Simulation summary

MVS predicts that Y3P2Bi (space group P-3m1) (pressure: 4 GPa) has a DOS near E_F (about ±0.4 eV) of 0.198 states/eV per atom. SevenNet-0 (machine-learned potential) gives NbNi3 (space group P63/mmc) a B_0 of 231 GPa. r2SCAN predicts that Ir7Ta (space group Fm-3m) has a theoretical band gap E_g of 0.0 eV. BEEF-vdW predicts that Mn23C6 (space group Fm-3m) (pressure: 1.5 GPa) (remark: doubtful) has a DOS near E_F (about ±0.4 eV) of 1.036 states/eV per atom.